Calculated properties

DFT-r2SCAN gives Dy(HCO$_2$)$_3$ (dysprosium formate) [R3m, #160] a mean electron effective mass of 1.30 m_e.
DFT-r2SCAN gives Cu$_2$Pd$_3$O$_8$ [C2/m, #12] a mean electron effective mass of 2.80 m_e.
r2SCAN+U gives rhombohedral MgNiFe4O8 [R3m] a mean electron effective mass of 2.60 m_e.
r2SCAN+rVV10 gives RbNaMg$_2$P$_2$ [P4mm, #99] a mean electron effective mass of 0.25 m_e.
r2SCAN+rVV10 predicts that K$_3$LaNp$_2$Te$_6$ [C2/m, #12] has a mean electron effective mass of 0.53 m_e.
r2SCAN+U gives Na$_2$InCrO$_4$ [P2/m, #10] a mean electron effective mass of 0.42 m_e.
r2SCAN+rVV10 predicts that Na$_2$(HPO$_3$F)$_2$·5H$_2$O [C2/c, #15] has a mean electron effective mass of 0.56 m_e.
DFT-r2SCAN gives linnaeite (tricobalt tetrasulfide) a mean electron effective mass of 1.30 m_e.
r2SCAN+rVV10 gives Na$_2$CaPuBr$_8$ [P2/m, #10] a mean electron effective mass of 9.70 m_e.
DFT-r2SCAN predicts that Pr$_4$Si$_3$S$_{12}$ [R3c, #161] has a mean electron effective mass of 1.80 m_e.
r2SCAN+U gives Pb$_2$CrUO$_6$ [C2/m, #12] a mean electron effective mass of 0.35 m_e.
r2SCAN+rVV10 gives K$_2$AgNbS$_4$ [Fddd, #70] a mean electron effective mass of 1.90 m_e.
DFT-r2SCAN predicts that Li$_5$S$_2$Cl [P2$_1$/c, #14] has a mean electron effective mass of 0.49 m_e.
r2SCAN+rVV10 predicts that SrCaY4S8 [R3m] has a mean electron effective mass of 0.63 m_e.
DFT-r2SCAN predicts that Cs$_2$RbScF$_6$ [Fm$\bar{3}$m, #225] has a mean electron effective mass of 0.48 m_e.
r2SCAN+rVV10 predicts that CsRbSn$_2$Sb$_2$ [P3m1, #156] has a mean electron effective mass of 0.13 m_e.
DFT-r2SCAN predicts that Rb$_3$Pb$_2$PaO$_6$ [P$\bar{3}$m1, #164] has a mean electron effective mass of 1.80 m_e.
DFT-r2SCAN predicts that BiHfNbO$_6$ [P4$_2$nm, #102] has a mean electron effective mass of 2.20 m_e.
r2SCAN+rVV10 gives C5H16CrN2O4 [P-1] a mean electron effective mass of 20.00 m_e.
r2SCAN+rVV10 predicts that CsB$_5$O$_6$(OH)$_4$·2H$_2$O [C2/c, #15] has a mean electron effective mass of 0.57 m_e.
r2SCAN+U predicts that RbFeOsO6 [P312] has a mean electron effective mass of 1.70 m_e.
r2SCAN+rVV10 predicts that C$_9$H$_{13}$CuIN$_9$S$_3$ [P$\bar{1}$, #2] has a mean electron effective mass of 15.00 m_e.
r2SCAN+rVV10 predicts that CaBi$_2$Te$_4$ [R$\bar{3}$m, #166] has a mean electron effective mass of 0.23 m_e.
DFT-r2SCAN predicts that Eu2MgWO6 [I4/m] has a mean electron effective mass of 1.90 m_e.